Task: estimate the RPBE//rev-vdW-DF2 result for the reaction Ru(OH)* + H* → Ru* + H2O* on Ru(0001) (remark: the saddle is only one stage's, and another may be higher; DFT didn't follow the whole path).
Answer: activation barrier from the separately adsorbed reactants 1.52 eV